First-principles data

crystal & system & functional & remark & total electron-impact ionization cross section Q_ion(10 eV) [Å²] & total electron-impact ionization cross section Q_ion(12 eV) [Å²] & total electron-impact ionization cross section Q_ion(15 eV) [Å²] & total electron-impact ionization cross section Q_ion(20 eV) [Å²] & total electron-impact ionization cross section Q_ion(30 eV) [Å²] & total electron-impact ionization cross section Q_ion(50 eV) [Å²] \\
\hline
gaseous IrF(CO)3 & name: tricarbonylfluoroiridium & binary-encounter-Bethe (BEB) theory on Hartree-Fock orbitals with an ωB97M-V threshold & not checked against measurements; Hartree-Fock's electronic state may differ from DFT's & 0.105 & 0.443 & 1.35 & 3.23 & 7.40 & 11.6 \\
gaseous WCl4(OH) & name: tetrachloro(hydroxo)tungsten & binary-encounter-Bethe (BEB) theory on Hartree-Fock orbitals with an ωB97M-V threshold & not checked against measurements; Hartree-Fock's electronic state may differ from DFT's & 0.0820 & 0.234 & 1.61 & 5.62 & 11.3 & 16.1 \\
gaseous InCl2(OH2) & name: aquadichloroindium & binary-encounter-Bethe (BEB) theory on Hartree-Fock orbitals with an ωB97M-V threshold & not checked against measurements & 0.169 & 0.414 & 2.06 & 4.83 & 8.42 & 11.5 \\
gaseous NiF(dmap) & name: (1-dimethylamino-2-propoxo)fluoronickel & binary-encounter-Bethe (BEB) theory on Hartree-Fock orbitals with an ωB97M-V threshold & not checked against measurements; its ionization threshold is unsure; Hartree-Fock's electronic state may differ from DFT's & 0.120 & 0.418 & 1.36 & 4.64 & 10.4 & 16.2 \\
gaseous Ge(OH)(dmap) & name: (1-dimethylamino-2-propoxo)(hydroxo)germanium & binary-encounter-Bethe (BEB) theory on Hartree-Fock orbitals with an ωB97M-V threshold & not checked against measurements & 0.395 & 0.939 & 2.46 & 6.60 & 13.3 & 19.3 \\
gaseous RuH2 & name: ruthenium dihydride & binary-encounter-Bethe (BEB) theory on Hartree-Fock orbitals with an ωB97M-V threshold & not checked against measurements; Hartree-Fock's electronic state may differ from DFT's & 0.225 & 0.742 & 2.03 & 3.77 & 5.72 & 6.97 \\
gaseous RhH3 & name: rhodium trihydride & binary-encounter-Bethe (BEB) theory on Hartree-Fock orbitals with an ωB97M-V threshold & not checked against measurements; Hartree-Fock's electronic state may differ from DFT's & 0.0753 & 0.365 & 1.53 & 3.32 & 5.49 & 7.08 \\
gaseous SiFI3 & name: fluorotriiodosilane & binary-encounter-Bethe (BEB) theory on Hartree-Fock orbitals with an ωB97M-V threshold & not checked against measurements & 0.0642 & 1.32 & 4.55 & 9.06 & 14.4 & 17.7 \\